Computed values

Compound; Space group; Method; Minimum optical phonon frequency ω_min at the Γ point (imaginary modes negative) [cm⁻¹]
tetragonal MgGeO3; P4mm; rev-vdW-DF2; -68.36
monoclinic Sc4AsSb2Bi; P2/m; PET-MAD-S 1.6 (machine-learned potential); 58.33
tetragonal CrCu4Rh2Pd; P-4m2; PET-OMat-S (machine-learned potential); 94.13
cubic LaMgAl4; F-43m; r2SCAN; 123.0